First-principles data

compound  symmetry  theory  remark  formation energy [eV/atom]
Ti₃AsN₂  P6₃/mmc, #194  MS2  doubtful: it includes the strain energy of another functional's geometry  -1.49
CuAuCdSiTe4  I-4  N12  -  -0.11
Sr₂SbI  R3̄m, #166  DFT-PBEsol  -  -1.41
Pb7Se2Te5  C2/m  hybrid DFT (HSE06)  doubtful: it includes the strain energy of another functional's geometry  -0.49
Na₂YSbO₄  P2/m, #10  r2SCAN+D3(BJ)  -  -2.22
LiZn₃  P6₃/mmc, #194  PET-MAD-S 1.6 (machine-learned potential)  -  -0.19
PbSiC  P-3m1  DFT (r2SCAN)  -  0.74
Ca₂Rh₃As  R3̄m, #166  r2SCAN-L  -  -0.68
Pd₂AuIn₃  P3̄m1, #164  BEEF-vdW  -  -0.34
MgYNiCu  F-43m  SCAN  -  -0.24
RuPtNiSi₃  R3m, #160  DFT (r2SCAN)  -  -0.30
magnesium hexafluorotitanate  Fm3̄m, #225  hybrid DFT (HSE06)  -  -3.67
PbSiGe4  Cc  SCAN  doubtful: it includes the strain energy of another functional's geometry  0.11
CsNa2LaCl6  R3  DFT (r2SCAN)  -  -2.38
LaGaAl  C2/m, #12  hybrid DFT (HSE06)  -  -0.66
Ca₆Mg₂Cu₃Ag  I4mm, #107  AM05  doubtful: it includes the strain energy of another functional's geometry  -0.04